crystal, space group, case, method, remark, result
NiBi4, P4/nbm, "(101) surface, 9.0 Å film", HSE06, -, calculated band-gap energy 0.00 eV
TiW₂, "Fd3̄m, #227", "Hf_Ti defect, 1 of 8 replaced", r2SCAN-L, -, mean density of states in a window of roughly ±0.4 eV centred on EF 0.510 states/eV per atom
Ba2Au3SnSb4, C222, "Ca substituting for Ba, 1 in 6", PBEsol, -, mean density of states in a window of roughly ±0.4 eV centred on EF 0.343 states/eV per atom
CaSc₂O₄, "Cmcm, #63", -, BEEF-vdW, doubtful: it includes the strain energy of another functional's geometry, ΔEf -3.45 eV/atom
Fe₃Ir, "Fm3̄m, #225", -, OFR2, -, mean density of states in a window of roughly ±0.4 eV centred on EF 0.657 states/eV per atom; spin polarization near the Fermi level 0.09 %; highest spin moment of any atom 2.849 μB
LaFe, "R3̄m, #166", "Zr_La defect, 1 of 14 replaced", PBEsol, -, lattice parameter along the a axis 3.925 Å; lattice constant c 20.82 Å; ⟨d⟩ from the doped site to its 6 NNs 2.720 Å; per-atom volume change ΔV/V0 -2.626 %
Hf₂N₂O, "P2₁/m, #11", -, LDA, -, calculated lowest direct bandgap 1.780 eV
PbCd₃SeTe₃, "Pmm2, #25", "neutral V_Pb defect, calculated in a cell of 32 atoms", rev-vdW-DF2, -, calculated largest eigenvalue gap in the neighborhood of the Fermi level 0.770 eV; calculated E_LUMO − E_HOMO 0.770 eV
YNbN₂, "P6₃/mmc, #194", "vanadium substituting for Nb, 1 of 8 replaced", PBEsol, -, mean density of states in a window of roughly ±0.4 eV centred on EF 0.045 states/eV per atom
Zr₅Te₆, "P3̄m1, #164", "Na_Zr defect (site 1 of 4), 1 of 15 replaced", r2SCAN, -, mean density of states in a window of roughly ±0.4 eV centred on EF 0.644 states/eV per atom
L21 TiCu₂Al, -, "Ni_Cu defect, 1 of 16 replaced", r2SCAN, -, energy of substitution -0.72 eV
Sn₃Ge₂Si, "I4̄m2, #119", "(100) surface, 4.3 Å thick hydrogen-passivated film", r2SCAN, -, calculated lowest direct bandgap 1.862 eV